Computed values

With r2SCAN+rVV10, we obtain for the ligand transfer Cl* + HI → I* + HCl, which hands I to a top Cu atom (originally bonded to 3 Cl) on CuCl(110) (1.60 nm² cell) (remark: the whole slab distorted, so it may not be the real surface) a I-Cu distance at the transition state (a bond that the reaction forms) of 2.72 Å, a H-Cl distance at the transition state (a bond that the reaction forms) of 1.74 Å, a H-I distance at the transition state (a bond that the reaction breaks) of 1.77 Å, a Cl-Cu distance at the transition state (a bond that the reaction breaks) of 3.85 Å and a lower bound on the transition state's imaginary frequency of 35 cm-1.